transition-state theory on rev-vdW-DF2//r2SCAN+rVV10 gives tetrakis(dimethylamido)hafnium adsorbed on a full inhibitor layer of butanoic acid (bound by nPrCOOH + OH* → C4H7O2* + H2O; 3.4 per nm²), less one molecule per cell, on a-SiO2 with an OH site density of 4.1 sites/nm² (1.45 nm² cell, gas at 10 Pa) (remark: not checked against measurements; one patch of a glass that a learned potential made; the slab has a lower form; with estimated vibrations) a lg θ_eq for molecular adsorption at 250 °C, with no reactions considered of -11.4.